Calculated properties

Crystal, Symmetry, Case, Method, Remark, "Activation energy for Mo-vacancy-mediated diffusion at equilibrium under Mo-rich conditions, referenced to the most stable site [eV]", "Equilibrium activation energy Q for diffusion via Mo vacancies in the N-rich limit, measured from its lowest-energy site [eV]"
MoN, "Pnma, orthorhombic", "nickel impurity atoms dissolved, rich conditions defined by equilibrium with the elemental solids or by vacancy formation energies falling to zero, other intermetallic or compound phases disregarded", optB86b-vdW on r²SCAN geometries, "the same calculation in r2SCAN missed its lab check; the perfect host can distort, which makes this less sure; this route is in doubt", 3.16, 2.08
Mo2N, "I41/amd, tetragonal", "aluminum impurity atoms dissolved, rich conditions defined by equilibrium with the elemental solids or by vacancy formation energies falling to zero, other intermetallic or compound phases disregarded", PBEsol on r²SCAN geometries, "the same calculation in r2SCAN missed its lab check; the host's order may not be its lowest; the perfect host can distort, which makes this less sure; may not be converged with the cell's size; this route is in doubt", 3.20, 2.90